Calculated properties

Calculations on AgMgBi [F-43m] (at p = 3 GPa) with PBEsol yield a density of states within about 0.2 eV of the Fermi level of 0.196 states/eV per atom and a mean Fermi velocity of 8.662 10⁵ m/s.
With LDA, we obtain for Sn6O [P-31m] a density of states within about 0.2 eV of the Fermi level of 0.573 states/eV per atom.